Within HSE06 hybrid DFT, Ga-site Al with added H close to the a-Al2O3/a-InGa3Zn2O8 interface (2.1 angstroms inside the InGa3Zn2O8 (amorphous) from interface 1) (remark: one site in one model; not checked against measurements) is found to have an EB, positive when bound, relative to interstitial H 5.5 Å deep in amorphous InGa3Zn2O8, EF = E_VBM of amorphous InGa3Zn2O8 of -0.07 eV, a H binding energy relative to interstitial H 5.5 Å into a-InGa3Zn2O8, positive if bound, EF at midgap of a-InGa3Zn2O8 of -0.07 eV and an E_bind (> 0 if bound) relative to interstitial H 5.5 Å into amorphous InGa3Zn2O8, EF at CBM (a-InGa3Zn2O8) of -0.07 eV.